Computed values

compound & space group & case & theory & remark & surface energy [J/m^2] \\
\hline
Nb$_{5}$Te$_{4}$ & I4/m & (100) face & r2SCAN & perhaps lowered by a distortion & 0.36 \\
Cs$_{2}$Na$_{2}$B$_{10}$O$_{17}$ & C2/c & (111) face & r2SCAN & - & 0.53 \\
Cu₂MgSiTe₄ & I-42m & (0 0 1) facet & r2SCAN & may be polar & 0.86 \\
holmium aluminate perovskite & - & (001) face & r2SCAN & - & 1.89 \\
Fe$_{3}$Ni & P6$_{3}$/mmc & (10$\bar{1}$0) face & r2SCAN & perhaps lowered by a distortion & 2.13 \\
Ca$_{3}$Ni$_{4}$Si$_{4}$ & Immm & (100) face, NM calculation & r2SCAN & - & 1.27 \\
Y$_{4}$CN & C2/m & (100) face & r2SCAN & - & 1.04 \\
GeAs$_{3}$Se$_{6}$ & R3 & (01$\bar{1}$8) face & r²SCAN+rVV10 & - & 0.22 \\
TaCo3Ga2 & P-3m1 & (0001) surface & PBEsol & - & 1.81 \\
La$_{4}$S$_{3}$ & Cmmm & (110) face & r2SCAN & - & 0.99 \\
Y2O2Te & C2/c & (20-1) surface & r2SCAN & - & 0.82 \\
ErCrTeO$_{6}$ & P$\bar{3}$1c & (2$\bar{1}$$\bar{1}$4) face & r²SCAN+U & - & 1.48 \\
β-copper pyrovanadate & - & (001) face & r2SCAN & - & 0.65 \\
Na$_{2}$SnS$_{2}$ & Pnma & (101) face & r²SCAN+rVV10 & - & 0.48 \\
potassium trithiostannate (K$_{2}$SnS$_{3}$) & P$\bar{1}$ & (210) face & r2SCAN & - & 0.19 \\
Ni$_{2}$MnGa & I4/mmm & (112) face & r2SCAN & - & 1.68 \\